{"compound": "gas-phase formation of AlH(CH3)Cl and Sn(CH3)Cl3 from AlH(CH3)2 and SnCl4 via ligand exchange", "method": "PW6B95-D3(BJ)//ωB97X-D3(BJ)", "remark": "not checked against measurements", "enthalpy of reaction at 298 K [kJ/mol]": -100.2}
{"compound": "gas-phase formation of BBr2I and AlBrI2 from BBr3 and AlI3 via ligand exchange", "method": "PBE0-D3(BJ)//ωB97X-D3(BJ)", "remark": "not checked against measurements", "enthalpy of reaction at 298 K [kJ/mol]": 7.4}
{"compound": "oxidative addition reaction Ni(CO)3 + N2H4 → Ni(NH2)2(CO)3 in the gas phase", "method": "PW6B95-D3(BJ)//ωB97X-D3(BJ) (ωB97X-V for some structures)", "remark": "the same calculation in ωB97M-V missed its lab check on transition metals' reaction enthalpies; a species has a lower, rearranged form; a species is a high-lying triplet, not what would really form", "enthalpy of reaction at 298 K [kJ/mol]": 97.0}
{"compound": "protolytic elimination of HCl from MoCl3I2 + HI to form MoCl2I3 in the gas phase", "method": "ωB97M-V//ωB97X-D3(BJ)", "remark": "this method missed its lab check on transition metals' reaction enthalpies", "enthalpy of reaction at 298 K [kJ/mol]": -0.4, "ΔrG(100 °C, 1 bar) [kJ/mol]": -1.1, "ΔrG(200 °C, 1 bar) [kJ/mol]": -1.0, "ΔrG(300 °C, 1 bar) [kJ/mol]": -0.8, "ΔrG(400 °C, 1 bar) [kJ/mol]": -0.6}
{"compound": "gas-phase protolysis Ta((CH3)3CN)(N(CH3)2)3 + H2O2 → Ta((CH3)3CN)(N(CH3)2)2(OOH) + HN(CH3)2", "method": "PW6B95-D3(BJ)//ωB97X-D3(BJ)", "remark": "the same calculation in ωB97M-V missed its lab check on transition metals' reaction enthalpies", "enthalpy of reaction at 298 K [kJ/mol]": -64.9}
{"compound": "InF3 + GeH3 → InF2 + GeH3F (abstraction, gas phase)", "method": "PBE0-D3(BJ)//ωB97X-D3(BJ)", "enthalpy of reaction at 298 K [kJ/mol]": -108.7}
{"compound": "the gas-phase silylation GeH4 + SiHCl3 → GeH3SiCl3 + H2", "method": "ωB97M-V//ωB97X-D3(BJ)", "remark": "not checked against measurements", "enthalpy of reaction at 298 K [kJ/mol]": -0.1, "ΔrG(100 °C, 1 bar) [kJ/mol]": 6.8, "ΔrG(200 °C, 1 bar) [kJ/mol]": 8.6, "ΔrG(300 °C, 1 bar) [kJ/mol]": 10.1, "ΔrG(400 °C, 1 bar) [kJ/mol]": 11.4}
{"compound": "protolytic elimination of HCl from SiCl4 + PH3 to form PH2SiCl3 in the gas phase", "method": "PW6B95-D3(BJ)//ωB97X-D3(BJ)", "enthalpy of reaction at 298 K [kJ/mol]": 63.5}